Computed values

TPSS gives Ge1 Hf1 O8 Si1 Zr1 (space group I-4m2, No. 119) (remark: doubtful: it includes the strain energy of another functional's geometry) an energy of mixing from HfZrSi2O8 and HfZrGe2O8 in the I-4m2 structure of 9.385 meV/atom.